Calculated properties

r²SCAN run on hexagonal Ga₂Se₃ (space group #169) finished: electronic contribution to the dielectric constant from r2SCAN = 6.73; vs experimental value: Ga2Se3 (phase not stated): electronic permittivity = 8.9
r²SCAN run on monoclinic AuSn₁₁O₂₄ (space group #10) finished: total magnetic moment per atom = 0.0 Bohr magnetons per atom
r²SCAN run on orthorhombic HfNbC (space group #74) finished: crystallographic density Dx = 10.33 g/cm³, energy relative to the most stable decomposition products = 119 meV atom⁻¹, energy of cohesion = 7.42 eV atom⁻¹, total DOS at the Fermi energy = 0.73 per eV per atom
r²SCAN run on orthorhombic HfMoGe (space group #62) finished: modulus of rigidity (G) = 102 GPa, Young's modulus E = 259 GPa